DFT results

DFT (r2SCAN) gives P on Si's site near the interface of SiO2 on Si0.75Ge0.25(001) strained to Si (3.5 Å into the Si0.75Ge0.25 from interface 1) (remark: one site in one model; shallow levels aren't counted) a stable charge across the gap of Si0.75Ge0.25 of 1 e.